First-principles data

Q: What does PBEsol give for tetragonal Ni4Al in I4/m?
A: The V/N is 11 A^3/atom.

Task: estimate the PBEsol result for monoclinic Bi2Si2O7 in C2/m.
Answer: V/N 14 A^3/atom